Simulation summary

formula  symmetry  case  method  remark  magnetic moment [μB per atom]
RhCoCuF6  P312  parallel spin configuration  r2SCAN meta-GGA  -  0.33
MnBa2Se4  Fmmm  uniaxial strain ∥ [100]: -2%  HSE06 hybrid DFT  not the ground state  0.00
FeCaSrN2  C2/m  uniaxial strain ∥ [100]: -2.25%  GGA-PBEsol  -  0.00
Co4N (tetracobalt nitride)  Pm-3m  -  r²SCAN+SOC  -  1.35
ordered VSe1.5Te0.5  R3m  -  PBEsol+SOC  -  0.30
AgCo  R-3m  biaxial ε∥ = -0.8%, (0001) plane  HSE06 hybrid DFT  doubtful: the run may have ended in a false, metastable or unconverged electronic or spin state  1.01
MnRh  Pm-3m  -  PBEsol+SOC  -  2.02
Rh3Pt2Co2  R3m  -  GGA-PBEsol  -  0.61